DFT results

- hydrogen interstitial in low-density a-InGaZnO4 with a density of 4.75 g cm⁻³, q = -1, H–Zn = 1.57 Å, nearest O at 3.00 Å from H: r2SCAN (remark: a learned potential made the glass; this method's wavenumbers just missed their lab check) highest harmonic wavenumber of H 1657 cm-1, Bader charge of H -0.43 e
- H interstitial in 1:3:6 (In:Ga:Zn) amorphous In-Ga-Zn oxide, q = -1, d(H–Zn) = 1.67 Å, d(H–In) = 1.91 Å, d_min(H···O) = 2.54 Å: r2SCAN (remark: a learned potential made the glass; this method's wavenumbers just missed their lab check) highest harmonic wavenumber of H 1518 cm-1, Bader charge of H -0.43 e
- interstitial H in amorphous In-Ga-Zn oxide (In:Ga:Zn = 1:4:1), charge -1, with H bonded to Ga at 1.66 Å, Zn at 1.91 Å, and 2.47 Å from the nearest O: r2SCAN (remark: a learned potential made the glass; this method's wavenumbers just missed their lab check) highest harmonic wavenumber of H 1532 cm-1, Bader charge of H -0.48 e
- single hydrogen atom at an oxygen vacancy site in a-Ga2O3, +1 charge state, H coordinated by three Ga (1.62, 2.04, 2.18 Å) and 2.44 Å from the closest O: r2SCAN (remark: a learned potential made the glass; this method's wavenumbers just missed their lab check) highest harmonic wavenumber of H 1704 cm-1, Bader charge of H -0.49 e